{"formula": "tantalum rhodium antimonide Ta6RhSb", "sg": "P-4m2", "xc": "HSE06", "density of states within about 0.4 eV of the Fermi level [states/eV per atom]": 0.546}
{"formula": "strontium calcium zinc phosphide SrCaZnP2", "sg": "Cmc2_1", "case": "(010) surface, 8.0 Å thick layer", "xc": "r²SCAN", "ionization potential [eV]": 2.51}
{"formula": "In2GaPSb2", "sg": "P3m1", "case": "Ga_P^{0} defect, 24-atom cell, chemical potentials of the pure elements", "xc": "PET-OMat-S (machine-learned potential)", "defect formation energy [eV]": 1.32}
{"formula": "iron niobium oxide FeNb2O6", "sg": "C2/m", "experiment": "FeNb2O6 (columbite, Pbcn): band gap 2.08 eV (Fe2+ to Nb5+ charge transfer)", "xc": "HSEsol", "computed band gap [eV]": 2.84}
{"formula": "V-Pt-Ga compound VPtGa", "sg": "I4mm", "case": "(100) surface, 9.7 Å thick layer", "xc": "HISS", "computed band gap [eV]": 0.00}
{"formula": "Ca-Pt-Au compound Ca6Pt5Au", "sg": "Immm", "case": "V_Ca^{0} defect (next to 2 Au, 6 Ca and 6 Pt), 24-atom cell, chemical potentials of the pure elements", "xc": "LDA", "remark": "doubtful: it includes the strain energy of another functional's geometry", "defect formation energy [eV]": 3.30}
{"formula": "Co-Pt-Pd compound Co2PtPd", "sg": "P4/mmm", "case": "(110) surface, 7.5 Å thick layer", "xc": "r²SCAN", "computed band gap [eV]": 0.00}
{"formula": "W-Rh-Co compound WRh2Co", "sg": "Ama2", "xc": "HSE06", "density of states within about 0.4 eV of the Fermi level [states/eV per atom]": 0.418, "spin polarisation near the Fermi level [%]": 15.54, "largest spin moment on one atom [μB]": 1.935}
{"formula": "tungsten molybdenum chromium carbide WMoCrC3", "sg": "P-6", "case": "Ni_Cr defect, 1/6 substitution", "xc": "r2SCAN+rVV10", "density of states within about 0.4 eV of the Fermi level [states/eV per atom]": 0.338}
{"formula": "BaGa4O7", "sg": "P63/m", "xc": "MACE-MPA-0 (machine-learned potential)", "bulk modulus [GPa]": 126}
{"formula": "Pt5Se7Te3", "sg": "Cm", "case": "2D form, 2 monolayers", "xc": "mBEEF", "remark": "doubtful", "electron affinity [eV]": 5.23}
{"formula": "SrInClBr2(010) slab", "sg": "P2_1/m", "case": "14.1 Å thick layer", "xc": "HSE06", "computed smallest direct gap [eV]": 4.060}
{"formula": "Sr-Mg-Sn compound SrMgSn", "sg": "Pnma", "case": "(001) surface, 8.7 Å thick layer", "xc": "PBEsol", "computed smallest direct gap [eV]": 0.179}
{"formula": "Ti-Zn-Al compound Ti3ZnAl2", "sg": "P4/mmm", "xc": "r²SCAN", "density of states within about 0.4 eV of the Fermi level [states/eV per atom]": 0.845}
{"formula": "zirconium nitride Zr4N5", "sg": "C2/m", "case": "(001) surface, 20.4 Å thick layer", "xc": "r2SCAN+rVV10", "density of states within about 0.2 eV of the Fermi level [states/eV per atom]": 0.193}
{"formula": "Hf4InGaN2", "sg": "P-6m2", "xc": "r2SCAN+SOC", "density of states within about 0.2 eV of the Fermi level [states/eV per atom]": 0.286}